Simulation summary

Calculations on Sn<sub>3</sub>SrTe<sub>4</sub> (Pm-3m) with r2SCAN (remark: doubtful) yield a mixing energy relative to SnTe and SrTe in the Fm-3m structure of 30.95 meV atom⁻¹. Calculations on SnSrTe<sub>2</sub> (P4/mmm) with PBEsol (remark: doubtful: the cell and its end members may not have kept one structure) yield a mixing energy relative to SnTe and SrTe in the Fm-3m structure of 42.05 meV atom⁻¹.